trigonal MgB<sub>2</sub>Br<sub>8</sub> [#164]; PBEsol+D3; mean electron effective mass 0.54 electron masses
Cs<sub>2</sub>AgSbCl<sub>6</sub> double perovskite [#225], +1% biaxial strain in the (110) plane; DFT (LDA) (remark: doubtful); mean electron effective mass 0.34 electron masses